## triclinic CuS2C2O6F6 (space group P-1)
HSE06+D3(BJ) results
computed bandgap energy: 3.85 eV